* In1 Sc1 Se2 (space group Amm2): DFT-PBEsol mean atomic volume 21.9 Å^3/atom